polar-face SiO2/4H-SiC structure with one C atom near the interface replaced by Si, in 4H-SiC at a depth of 3.8 Å from its Si-face (0001) interface with SiO2 (no. 1), 4 Si in the site's first shell
functional: hybrid DFT (HSE06)
remark: one site in one model; one charge is only metastable; this method missed its lab check
E(+2/+1) − EV in terms of the 4H-SiC valence band edge: -0.28 eV
thermodynamic charge-transition level ε(+2/+1) below the conduction-band minimum of 4H-SiC: 3.42 eV
ε(+2/+1) − E_VBM, a-SiO2: 1.84 eV
E_CBM(a-SiO2) − ε(+2/+1): 5.63 eV

antipolar orthorhombic (Pbca) ZrO2 with Si on 3.12% of the cation sites and uncompensated vacancies on 1.56% of the O sites, stress-free, one quasi-random Zr31SiO63 cell
functional: r2SCAN+rVV10
effective coordination number of Si: 2.9
average bond length of Si: 1.769 Å
effective coordination number of Zr: 6.7
average bond length of Zr: 2.146 Å
effective coordination number of O: 3.3
average bond length of O: 2.132 Å